crystal & system & functional & remark & result \\
\hline
Al(CH3)2 on Al3Sc(111) with mixed Al/Sc termination and a Me-amd precoverage of 2.5 per nm² & 2.03 nm² cell, Me-amd: N,N'-dimethylacetamidinate & rev-vdW-DF2 & - & shortest bond from adsorbate Al to surface Al 2.70 Å; shortest bond from adsorbate Al to surface Sc 2.82 Å; shortest bond from adsorbate C to surface Sc 2.78 Å; longest Al-C bond length within the adsorbate 2.02 Å; longest C-H bond length within the adsorbate 1.11 Å \\
Al(N(CH3)2)3 adsorbed on Al-terminated RuAl(100) precovered with 1.9 chd per nm² & 1.61 nm² cell, chd: 1,3-cyclohexadiene & rev-vdW-DF2 & - & shortest bond from adsorbate Al to surface Al 2.70 Å; shortest bond from adsorbate Al to surface Ru 2.72 Å; shortest bond from adsorbate N to surface Al 1.99 Å; longest Al-N bond length within the adsorbate 1.99 Å; longest C-N bond length within the adsorbate 1.47 Å \\
AlH3(N(CH3)3) adsorbed on Al-terminated Al3Ti(110) precovered with 7.1 CH3 per nm² & lateral cell area: 1.4 nm² & rev-vdW-DF2 & an adsorbed state may be short-lived; the layer has a lower arrangement that the search missed; the search may have missed a lower arrangement of the layer; the layer is metastable & shortest bond from adsorbate Al to surface Al 2.68 Å; shortest bond from adsorbate Al to surface Ti 2.87 Å; shortest bond from adsorbate H to surface Ti 1.89 Å; shortest bond from adsorbate H to surface Al 1.72 Å; Al-N bond length within the adsorbate 2.13 Å; longest C-N bond length within the adsorbate 1.49 Å \\
Al(N(CH3)2)(iPr-amd) adsorbed on Al-terminated NiAl(100) & iPr-amd: N,N'-diisopropylacetamidinate & rev-vdW-DF2 & - & shortest bond from adsorbate Al to surface Al 2.49 Å; shortest bond from adsorbate C to surface Al 2.07 Å; shortest bond from adsorbate N to surface Al 2.02 Å; Al-C bond length within the adsorbate 2.52 Å; longest C-C bond length within the adsorbate 1.53 Å; longest Al-N bond length within the adsorbate 1.99 Å \\
AlHI2 adsorbed on the (10-11) facet of Ni2Al3 with Al as the terminating layer & - & rev-vdW-DF2 & - & shortest bond from adsorbate Al to surface Al 2.54 Å; shortest bond from adsorbate I to surface Al 2.78 Å; Al-H bond length within the adsorbate 1.59 Å; Al-I bond length within the adsorbate 2.74 Å \\